Calculated properties

[DFT (r2SCAN)] β-mercuric chromate: incompressibility = 49 GPa
[DFT (r2SCAN)] Li2ThN2 [P-3m1]: incompressibility = 120 GPa
[DFT (r2SCAN)] Pd4As3Se5 [R3, rhombohedral]: incompressibility = 100 GPa
[DFT (r2SCAN)] YFe6Ga6 [Immm, orthorhombic]: incompressibility = 124 GPa
[DFT (r2SCAN)] V4Ru5Zn [P4/mmm]: incompressibility = 244 GPa
[DFT (r2SCAN)] Be2PN3 [Cmc2_1, orthorhombic]: incompressibility = 231 GPa
[r²SCAN+rVV10] Nb5Se4 [I4/m, tetragonal]: incompressibility = 128 GPa
[r²SCAN+rVV10] Mg2HgZnS4 [I-42m, tetragonal]: incompressibility = 65 GPa